DFT results

- monoclinic Ba2 Ge1 Se2 Te2 (P21/m, #11): HSE06+SOC undoped Seebeck coefficient α at 900 K (scattering rate ∝ DOS) 284 μV K⁻¹
- monoclinic silicon ditelluride (P21/c, #14): HSE06+SOC undoped Seebeck coefficient α at 600 K (scattering rate ∝ DOS) 114 μV K⁻¹, undoped Seebeck coefficient α at 900 K (scattering rate ∝ DOS) -88 μV K⁻¹
- orthorhombic Ge1 Ni1 Zr1 (Pnma, #62): r²SCAN+SOC (remark: The undoped crystal's own electrons and holes change the coefficient by 10 μV/K or more up to 10²¹ per cm³ at 300 K, up to 10²¹ at 600 K and up to 10²¹ at 900 K, and the second set's often at heavier doping and lower temperature too. Those values, of which some even have their sign reversed, hang on the overlap, and on giving electrons and holes the same relaxation time. HSE06 gives these bands no gap) undoped Seebeck coefficient α at 300 K (scattering rate ∝ DOS) 21 μV K⁻¹, undoped Seebeck coefficient α at 600 K (scattering rate ∝ DOS) -1 μV K⁻¹, undoped Seebeck coefficient α at 900 K (scattering rate ∝ DOS) -15 μV K⁻¹
- PbZrO4 (I41md): r²SCAN+SOC undoped Seebeck coefficient α at 900 K (scattering rate ∝ DOS) -760 μV K⁻¹